Calculated properties

Ca on Al's site next to Zr on Al's site in wurtzite AlN [P63mc] (charge +1, spin 1/2, about C1 symmetry, nucleus: Ca with 5 N at 2.16 to 2.76 Å, part of the defect, 2.19 Å from the atom with the most spin) was studied in hybrid DFT (HSE06) (remark: the sign means little, as η is near 1), where its calcium-43 NQCC equals 2.97 MHz and its asymmetry parameter of the electric-field-gradient (EFG) tensor equals 0.92.

A self-supporting film (orientation (111), thickness 5.12 nm) of Ir [Fm-3m] (at 300 K, for charge transport in the [10-1] direction in a slab of 23 atomic planes) was studied in PBEsol on rescaled r2SCAN geometries (remark: not checked against measurements), where its width-normalized ballistic conductance equals 115 G₀/nm, its ballistic Landauer conductance per cross-sectional area G/A equals 1.76 ×10¹⁵ S/m², its area-normalized ballistic conductance relative to bulk equals 0.860 and its electrical conductivity normalized to the bulk value for the same constant relaxation time equals 0.744.

A defect pair of a substitutional magnesium impurity at the aluminum site and a substitutional hafnium impurity at the aluminum site in α-Al₂O₃ [R-3c] (charge -1, spin 1/2, about C3 symmetry, nucleus: Hf with 6 O at 2.05 to 2.14 Å, part of the defect and with the most spin) was studied in DD-PBE0 on HSE06 geometries (remark: hardly checked against measurements for such a metal; the orbital term is left out, and may be large; the isotropic part lacks core polarization), where its isotropic hyperfine coupling constant of ¹⁷⁷Hf equals 41.6 MHz and its ¹⁷⁷Hf anisotropic hyperfine parameter b (A∥ = a + 2b) equals 16.4 MHz.

A Ga vacancy (charge +1; 8.4 Å into the In0.5Ga0.5As from the interface; nearest its centre are As at 0.1 Å, As at 2.4 Å and As at 2.4 Å) in a stack of Al2O3 on As-terminated In0.5Ga0.5As(001) was studied in PBEsol on HSE06 geometries (remark: atoms' shifts narrowly missed their lab check; one small model of the interface; the alloy is an ordered stand-in; atoms move off their sites), where its mean initial-state In 3d core-electron binding energy shift (ΔCEBE) induced by the defect on 2 atoms lying 4.1 Å from its centre, the lower in value of 2 classes at that radius equals 0.15 eV, its mean defect-induced chemical shift of the indium 3d binding energy (initial state, 2 atoms, higher-valued of 2 environments at 4.1 Å from the defect centre) equals 0.23 eV, its In 3d ΔBE due to the defect (initial state, single atom, r = 4.2 Å from the defect centre) equals 0.16 eV, its Ga 2p ΔBE due to the defect (initial state, single atom, r = 4.3 Å from the defect centre) equals 0.16 eV, its In 3d ΔBE due to the defect (initial state, single atom, r = 4.3 Å from the defect centre) equals 0.15 eV and its defect-induced ΔEB(As 3d) (initial state, averaged over 2 atoms 4.6 Å from the defect center) equals 0.26 eV.

Within HSE06 on r2SCAN geometries, an O atom (bonded to 1 In and 2 Ga; 3.90 Å from the defect) at interstitial H (charge -1; as H on metal; nearest metals Ga at 1.5 Å, In at 2.3 Å, Ga at 3.2 Å, In at 3.3 Å and Ga at 3.3 Å) in In-Ga-O in the amorphous phase (In:Ga at. ratio 1:1) (remark: such values missed their lab check; a learned potential made the glass; usually not the lowest form at this charge) is found to have a C_Q(¹⁷O) of 4.84 MHz.

Within DD-PBE0 on r2SCAN geometries, one excess Cr atom in hydrogenated a-SiN at 20 at.% H (midgap Fermi level) (remark: not checked against measurements; the glass is a bond-switching model; no lower charge was tried; the guest binds to a flaw of the glass in some cells) is found to have a minimum-energy charge state q of 0.00 e.

A defect pair of a substitutional silicon impurity at the germanium site and a substitutional hafnium impurity at the germanium site in hexagonal GeO₂ (charge 0, C1 symmetry, local vibrational mode: the 7th highest of 9, in a phonon gap) was studied in DFT (r2SCAN), where its normalised kinetic energy distribution (KED) weight of the Ge atom contributing less to the mode out of 2 nearby equals 0.03.

Within RPBE on r2SCAN+rVV10 geometries, an orthorhombic (Pca2_1) Hf₀.₅Zr₀.₅O₂(001) ferroelectric capacitor with W(110) electrodes at zero bias (8 cation planes thick, ordered alloy, bcc W strained to fit the film, abrupt single-domain model, polarization counted from cubic fluorite, with Pt in place of the metal of the electrode's first plane at its top interface, at the bottom electrode) (remark: the same calculation in r2SCAN+rVV10 missed its lab check; an electrode reconstructed; includes any change in the interface's bonding) is found to have a change in the interfacial barrier EC − EF on ferroelectric switching (P away from minus toward the electrode) of -0.31 eV.

Within a collision-limit estimate on r2SCAN-D4//PBE0-D3(BJ), the gas-phase reaction RhH(PF3)4 → RhH(PF3)3 + PF3 (remark: not checked against measurements) is found to have a common logarithm of an upper bound on the high-pressure-limit rate constant in s⁻¹ at 200 °C of 4.2, a common logarithm of an upper bound on the high-pressure-limit rate constant in s⁻¹ at 300 °C of 7.0 and a common logarithm of an upper bound on the high-pressure-limit rate constant in s⁻¹ at 400 °C of 8.9.

Within r2SCAN+rVV10, the reaction ZrBr2* + F* + HBr(g) → ZrBr3* + HF(g) at a top Zr atom (originally bonded to 6 F) on ZrF₄ in amorphous form (in-plane supercell area: 1.39 nm2) (remark: not checked against measurements; a state may be metastable; one site of one small amorphous model) is found to have a reaction energy of the ligand's uptake of 0.84 eV.

A defect pair of substitutional nitrogen and substitutional beryllium in cubic diamond (C) (lowest-energy configuration for each charge state) was studied in DFT (r2SCAN), where its relaxation volume for q = -1, EF at the VBM equals 3.1 Å^3, its relaxation volume for q = -1, EF at the CBM equals 2.2 Å^3, its ∂E^f/∂ε_biax, (001) plane, tensile ε > 0, q = -1, EF = VBM equals -155 meV/%, its dE_f/dε for uniaxial stress ∥ [110] (ε > 0 in tension, q = -1, EF = E_VBM, min. over orientations) equals -82 meV/% and its maximum strain derivative of the defect formation energy over orientations, uniaxial tension along [110], charge state -1, Fermi level at the VBM equals -71 meV/%.

Within LAK on r2SCAN geometries, an O atom (neighbours Zn at 2.04 Å (which has 5 O), In at 2.10 Å (5 O), In at 2.18 Å (5 O), In at 2.28 Å (5 O); 2.36 Å from the defect) at an O vacancy (charge +2; the missing O was bonded to 4 In; nearest metals In at 2.3 Å, In at 2.4 Å, In at 2.5 Å, In at 2.6 Å and Ga at 3.5 Å) in amorphous InGaZnO_x (In/Ga/Zn molar ratio 3/1/2) (remark: such values missed their lab check; a learned potential made the glass) is found to have a C_Q(¹⁷O) of 3.74 MHz and an EFG tensor asymmetry of 0.56.

ZrAl₃ [I4/mmm] (D0₂₃ structure, uniaxial tension along [110], all other stresses relaxed) was studied in DFT (r2SCAN) (remark: this method missed its lab check), where its ideal tensile strength σ_ideal at the first Cauchy stress maximum equals 18.5 GPa and its normalised ideal strength σid/E equals 0.075.

Within hybrid DFT (HSE06), a defect pair of a substitutional tin impurity at the hafnium site and a substitutional tin impurity at the hafnium site in baddeleyite-type HfO₂ (charge -1, spin 1/2, about C1 symmetry, nucleus: O with 2 Hf at 2.01 to 2.10 Å and 1 Sn at 2.06 Å, 2.06 Å from the atom with the most spin) (remark: this charge is never the stable one) is found to have a PAW-sphere p spin population of the atom of 0.045 electrons.

Nb(CH₃)₃Cl₂ on the Si-terminated (10-12) surface of NbSi₂ precovered with 16.9 Nb/nm² (periodic surface cell of 1.53 square nanometres) was studied in rev-vdW-DF2 (remark: the surface itself rearranges; the layer rearranges into a lower form than its reference; an adsorbed state may be short-lived; it may split as it lands; the layer is metastable), where its net Bader charge of the adsorbate equals -1.48 e, its ΔΦ (after minus before adsorption) equals 0.25 eV and its wavenumber of the stiffest harmonic adsorbate mode equals 3060 1/cm.

CH₃N(CH₃)CH₂CHN(CH₃)CH₃(a) → CH₃N(CH₃)CH₂CH(a) + N(CH₃)₂(a), CoSi₂(110), Co/Si termination was studied in rev-vdW-DF2 (remark: this method missed its lab check), where its forward activation barrier from the adsorbed reactant equals 0.93 eV.

Al(EtCp)Cl2 adsorbed on Al/Ru-terminated RuAl(110) was studied in r2SCAN+rVV10//rev-vdW-DF2 (remark: the same calculation in rev-vdW-DF2 missed its lab check on binding energies; an adsorbate's ring lies on the surface, and has nearly left its metal; the slab's lower magnetic state isn't used), where its ΔG_ads (harmonic approximation, 200 °C, 10 Pa) equals -2.24 eV, its ΔG_ads (harmonic approximation, 300 °C, 10 Pa) equals -1.93 eV and its ΔG_ads (harmonic approximation, 400 °C, 10 Pa) equals -1.62 eV.

Within binary-encounter-Bethe (BEB) theory on Hartree-Fock orbitals with an ωB97M-V threshold, gaseous NEt2 (name: diethylaminyl radical) (remark: not checked against measurements) is found to have a total electron impact ionisation cross-section at 12 eV of 0.284 Å².

A substitutional nickel impurity at the zirconium site in monoclinic ZrO₂ (q = -2, S = 1, approximate C1 symmetry) was studied in PBEsol on HSE06 geometries, where its summed spin population Σρ(Ni) equals 1.58 electrons, its summed spin population Σρ(O) equals 0.38 electrons and its summed spin population Σρ(Zr) equals 0.04 electrons.

the gas-phase dissociative electron attachment e⁻ + BCl2(hfac) → BCl2⁻ + hfac (hfac: hexafluoroacetylacetonato) was studied in r2SCAN-D4//ωB97X-D3(BJ) (remark: not checked against measurements), where its thermochemical threshold Eth(0 K) equals 4.17 eV.

the TS of the ligand exchange AlH(CH₃)₂(g) + SiCl(CH₃)₃(g) → AlH(CH₃)Cl(g) + Si(CH₃)₄(g) (reaction path with 2S+1 = 1) was studied in ωB97X-D3(BJ), where its r(Si–C) for the bond being formed equals 2.55 Å and its Mayer bond order (MBO) of the Si–C bond being formed equals 0.34.

Within DFT (r2SCAN), Si substituted at the Zr position in non-crystalline Ni₅₀Zr₅₀ (mean value over the sites sampled) (remark: a learned potential made the glass) is found to have a QB(Si) of -0.51 e, a Bader atomic volume of Si of 17.8 Å^3, a local moment on the Si atom of 0 μ_B and a shortest Si–X distance (X = any atom) of 2.34 Å.

Within DFT (r2SCAN), B_i close to the Si(001)–Si₄O₅N₂ boundary (0.5 Å into the amorphous Si4O5N2 from interface 2, bonded to 1 O + 2 Si at charge +1, bonded to 1 N + 1 O + 1 Si at charge -1) (remark: one site in one model; one charge is only metastable; its depth differs with its charge; the same calculation in HSE06 missed its lab check) is found to have an Et − Ev (+1/0), Si of 0.99 eV.

An In atom (bonded to 6 O; 3.90 Å from the defect) at interstitial H (charge +1; as a hydroxyl; nearest metals In at 2.7 Å, In at 2.7 Å, In at 2.8 Å, Ga at 3.1 Å and In at 3.5 Å) in In-Ga-O in the amorphous phase (In:Ga at. ratio 3:1) was studied in LAK on r2SCAN geometries (remark: such values missed their lab check, which had only other elements; a learned potential made the glass), where its C_Q (e²qQ/h) of ¹¹⁵In equals -211 MHz.